Computed values

β-Ga2O3 (C2/m), N on O's site next to Zn on Ga's site, charge +2, spin 1, on the Ga site with 4 O at a mean 1.84 Å and the O site with 3 Ga at a mean 1.91 Å, about C1 symmetry, nucleus: Zn with 3 O at 1.85 to 1.91 Å and 1 N at 2.20 Å, part of the defect, 2.2 Å from the atom with the most spin | HSE06 (remark: the ground state is unsure; the isotropic part lacks core polarization) | principal ⁶⁷Zn hyperfine value (smallest in size): -0.44 MHz | principal ⁶⁷Zn hyperfine value (middle in size): -8.15 MHz | principal ⁶⁷Zn hyperfine value (largest in size): -9.44 MHz
rutile SnO2 (P42/mnm), N on O's site next to Zn on Sn's site, charge 0, spin 1/2, about C1 symmetry, nucleus: Zn with 5 O at 1.92 to 2.22 Å, part of the defect, 2.46 Å from the atom with the most spin | HSE06 (remark: the isotropic part lacks core polarization) | principal ⁶⁷Zn hyperfine value (smallest in size): -7.77 MHz | principal ⁶⁷Zn hyperfine value (middle in size): -9.82 MHz | principal ⁶⁷Zn hyperfine value (largest in size): -14.3 MHz
wurtzite ZnO (P63mc), Pb on Zn's site, charge +1, spin 1/2, about C3v symmetry, nucleus: Zn with 4 O at 1.96 to 2.02 Å, 5.19 Å from the atom with the most spin | HSE06 (remark: the isotropic part lacks core polarization) | principal ⁶⁷Zn hyperfine value (smallest in size): 0.80 MHz | principal ⁶⁷Zn hyperfine value (middle in size): 0.80 MHz | principal ⁶⁷Zn hyperfine value (largest in size): 1.27 MHz